First-principles data

Compound & Symmetry & experiment & Theory & Result \\
\hline
Mg13GeO12 & P4/nmm, tetragonal & - & r²SCAN & formation energy per atom -2.7 eV/atom \\
TiNbN4 & Cmcm & - & r²SCAN & volume 11 Å3/atom \\
AlSiTe & R-3m, rhombohedral & - & r2SCAN+rVV10 & shear elastic modulus 22 GPa; elastic modulus 55 GPa \\
FePd3 & R-3m & FePd3 (Cu3Au type, Pm-3m): saturation moment per atom = 1.06 μB (300 K) & r²SCAN & net spin moment 1.1 μ_B/atom \\
HfTiPt4Zn2 & P4/mmm, tetragonal & - & GGA-PBEsol & ρ_calc 15.72 g/cc; E_compound − E_competing phases 11 meV per atom; density of states at the Fermi energy 0.19 per eV per atom \\
Li7CN2 & P4/mmm, tetragonal & - & r²SCAN & volume 17 Å3/atom \\
Y2W3O12 & Pba2, orthorhombic & Y2W3O12 (Pbcn): density = 4.4 g/cm³ & r²SCAN & ρ_calc 5.36 g/cc; E_compound − E_competing phases 20 meV per atom; cohesive energy per atom 6.74 eV/atom \\
Y3C2 & P-3m1, trigonal & - & isotropic Eliashberg theory in r2SCAN & superconducting transition temperature from isotropic Eliashberg theory 0.0 K \\